DFT results

With r²SCAN, we obtain for CsIrTe2 [R3m] a r2SCAN gap without the coupling of 1.20 eV.
Calculations on C20H14F2O3 [P-1] with r²SCAN yield a r2SCAN gap without the coupling of 3.15 eV.
Calculations on K5Br4F [I4/mmm] with r²SCAN yield a r2SCAN gap without the coupling of 4.74 eV.
Calculations on C17H16N2O4 [P-1] with r²SCAN yield a r2SCAN gap without the coupling of 3.32 eV.
With r²SCAN, we obtain for Ba3TiTa4O15 [P4/mbm] a r2SCAN gap without the coupling of 2.57 eV.
With r²SCAN, we obtain for Sr4TeS3 [R-3m] a r2SCAN gap without the coupling of 1.85 eV.
Calculations on Li3VO4·8H2O [Pc] with r²SCAN yield a r2SCAN gap without the coupling of 4.45 eV.
Calculations on Ba3Bi2O8 [R-3m] with r²SCAN yield a r2SCAN gap without the coupling of 1.90 eV.
Calculations on K2CeBr2Cl4 [C2/m] with r²SCAN yield a r2SCAN gap without the coupling of 1.77 eV.
With r²SCAN, we obtain for PbZr(PO4)2 [C2/m] a r2SCAN gap without the coupling of 4.68 eV.
Calculations on BaSr3Cl8 [Pm-3m] with r²SCAN yield a r2SCAN gap without the coupling of 5.81 eV.
With r²SCAN, we obtain for C13H13Br3O3 [P-1] a r2SCAN gap without the coupling of 3.22 eV.
With r²SCAN, we obtain for La2OSeCl2 [Pmc21] a r2SCAN gap without the coupling of 2.37 eV.
With r²SCAN, we obtain for KLiPdF6 [P312] a r2SCAN gap without the coupling of 2.82 eV.
With r²SCAN, we obtain for C9H10N2O [P-1] a r2SCAN gap without the coupling of 3.14 eV.
Calculations on Li2SiO3 [Cmc2_1] with r²SCAN yield a r2SCAN gap without the coupling of 6.07 eV.
Calculations on SrAu2O2 [I4_1/amd] with r²SCAN yield a r2SCAN gap without the coupling of 1.82 eV.
With r²SCAN, we obtain for TlTaV2O8 [Pnma] a r2SCAN gap without the coupling of 3.08 eV.
Calculations on Li3ScI6 [C2] with r²SCAN yield a r2SCAN gap without the coupling of 2.59 eV.
With r²SCAN, we obtain for (NH4)2SrFe(CN)6 [P2_1/c] a r2SCAN gap without the coupling of 4.70 eV.
With r²SCAN, we obtain for K2Cd3Te4 [Pnma] a r2SCAN gap without the coupling of 2.08 eV. In the lab, K2Cd3Te4 (phase not stated) shows a band gap of 2.26 eV.
Calculations on C18H10Br2N2O2S [C2/c] with r²SCAN yield a r2SCAN gap without the coupling of 2.50 eV.
With r²SCAN, we obtain for Ba2HfSe2S2 [I4/mmm] a r2SCAN gap without the coupling of 0.98 eV.
Calculations on Cs2Pb2Cl5F [Amm2] with r²SCAN yield a r2SCAN gap without the coupling of 2.77 eV.